F-covered Mo(100) at a coverage of 2.5 F atoms/nm², starting from the clean surface, simulation cell with a 0.79 nm² cross-section parallel to the surface by r2SCAN+rVV10 (remark: a rebuilt layer, which a real surface needn't reach; r2SCAN+rVV10's magnetism here may be an artefact) -> mean Bader charge (added F bonded to 2 Mo) -0.74 e, mean F-Mo bond length (added F bonded to 2 Mo) 2.134 Å
gallium zinc oxide (amorphous, 1 Ga per 2 Zn), O atom (bonded to 1 Ga and 3 Zn; 3.19 Å from the defect) at interstitial H (charge +1; as a hydroxyl; nearest metals Zn at 2.5 Å, Zn at 2.7 Å, Zn at 2.8 Å, Ga at 2.8 Å and Ga at 3.1 Å) by LAK on r2SCAN geometries (remark: such values missed their lab check; a learned potential made the glass; includes a lasting rearrangement of the glass; the sign means little, as η is near 1) -> quadrupole coupling C_Q of ¹⁷O -2.15 MHz
the reaction H2* + F* → HF* + H* on Al/Ir-terminated IrAl(110) by rev-vdW-DF2 (remark: this method missed its lab check; only an estimate, as no saddle converged; the top lies below the separated reactants or products) -> activation barrier from the separately adsorbed reactants -0.03 eV
Ni(111) surface step from NiO(acac)* to Ni(acac)* + O*, acac: acetylacetonate by harmonic transition-state theory on r2SCAN+rVV10//rev-vdW-DF2 (remark: the same calculation in rev-vdW-DF2 missed its lab check on barriers) -> log10 of the forward rate constant in s⁻¹ (200 °C) 8.7, log10 of the forward rate constant in s⁻¹ (300 °C) 9.5, log10 of the forward rate constant in s⁻¹ (400 °C) 10.0, log10 of the backward rate constant in s⁻¹ (300 °C, per site at unit coverages) 10.7